Simulation summary

Within LDA, Y2AsN (P4/mmm) (at 2.5 gigapascals) is found to have a lowest optical phonon at the zone centre (negative if imaginary) of -157.1 cm⁻¹.
Within GGA-PBEsol, TiTaSi3C5 (P3m1) is found to have a lowest optical phonon at the zone centre (negative if imaginary) of 53.22 cm⁻¹.
Within GFN1-xTB (tight binding), ordered In0.6Al0.4P (Imm2) is found to have a lowest optical phonon at the zone centre (negative if imaginary) of 50.08 cm⁻¹.
LaRu2SiAs (I4mm) (at 2 gigapascals) was studied in r²SCAN, where its lowest optical phonon at the zone centre (negative if imaginary) equals 119.5 cm⁻¹.